Simulation summary

HSE predicts that BeCdSi2P4 (I-4) has a calculated direct band gap of 2.07 eV, a calculated band gap with SOC of 2.01 eV, a density of 3.32 g/cm³ and an energy relative to competing phases of 51 meV per atom.